Simulation summary

Zr3BeB5 (P-62m), face: (0 0 1)
functional: r2SCAN meta-GGA
surface energy of the lowest termination of (001): 2.04 J/m²
work function of the lowest termination of (001): 4.58 eV